Simulation summary

[r2SCAN] Zn2SnTe2Se2 [P2]: shortest center-to-vertex distance in the Se coordination polyhedron = 2.480 Å, largest Se–ligand distance in the first coordination shell = 2.589 Å
[r²SCAN+rVV10] ZrIr2SSe5 [Cm]: shortest center-to-vertex distance in the Se coordination polyhedron = 2.492 Å, largest Se–ligand distance in the first coordination shell = 2.681 Å